First-principles data

## bare Ru(0001), tetrakis(dimethylamido)hafnium adsorbed on a full inhibitor layer of 1,2,4-triazole (bound by triazole → C2H3N3*; 3.8 per nm²), 1.57 nm² cell
transition-state theory on rev-vdW-DF2//r²SCAN+rVV10 results
remark: not checked against measurements; with estimated vibrations
Arrhenius activation energy E$_a$,des for desorption of the intact molecule, T = 250 °C: 0.64 eV
log10(k$_{des}$/s⁻¹) for molecular desorption at 150 °C: 11.4
log10(k$_{des}$/s⁻¹) for molecular desorption at 250 °C: 12.9

## zinc-blende CSi, Se dopant on a C site ($\mathrm{Se_{C}}$), net charge +1, 1 unpaired e⁻, 1E20 defects/cc, free-carrier scattering omitted
r²SCAN + T-matrix and Boltzmann transport results
remark: this method missed its lab check on dopants that give free carriers; leaves out scattering by the defect's spin or reorientation; may not be converged in the phonon mesh; sensitive to a small gap between the defect's levels
κ$_{lat}$ at room temperature with the defects modeled as pure mass disorder: 230 W/mK

## the Rh vacancy on Al/Rh-terminated CsCl-type RhAl(110), ideal cut
r²SCAN results
remark: not checked against measurements
effective attempt frequency ν* (Vineyard) for migration across [001]: 47 THz
magnitude of the imaginary frequency at the saddle point, across [001]: 2.1 THz

## InGaZnO$_4$ in the amorphous state, In atom (with a share of the trapped electrons; neighbours O at 2.06, 2.14 and 2.25 Å; nearest metal Ga at 2.68 Å; 2.27 Å from the defect) at an O vacancy (charge 0; the missing O was bonded to 1 In, 1 Ga and 2 Zn; nearest metals Ga at 1.8 Å, In at 2.3 Å, Zn at 2.5 Å, Zn at 2.5 Å and Zn at 3.2 Å)
r²SCAN results
remark: a learned potential made the glass
increase in s-electron count within the atomic sphere relative to the same atom without the defect: 0.13